Calculated properties

amorphous indium-gallium oxide (2:1 In:Ga), In atom (bonded to 6 O; 2.61 Å from the defect) at interstitial H (charge -1; as a hydroxyl; nearest metals In at 2.6 Å, In at 2.6 Å, In at 2.6 Å, Ga at 2.8 Å and In at 2.9 Å) by LAK on r²SCAN geometries (remark: such values missed their lab check, which had only other elements; a learned potential made the glass; it may ionize in a larger cell; metals trap two of the electrons, and in HSE06 such forms are almost never as stable as charge +1; the sign means little, as η is near 1) => quadrupole coupling C_Q of ¹¹⁵In -177 MHz
amorphous indium-zinc oxide (5:1 In:Zn), In atom (bonded to 6 O at 2.10 to 2.47 Å), defect-free, quenched sample 7 by LAK on r²SCAN geometries (remark: such values missed their lab check, which had only other elements; a learned potential made the glass) => quadrupole coupling C_Q of ¹¹⁵In 160 MHz
amorphous In-Zn oxide (In:Zn = 2:1), In atom (bonded to 6 O at 2.09 to 2.42 Å), defect-free, quenched sample 7 by r²SCAN with semicore states (remark: such values missed their lab check, which had only other elements; a learned potential made the glass) => quadrupole coupling C_Q of ¹¹⁵In 236 MHz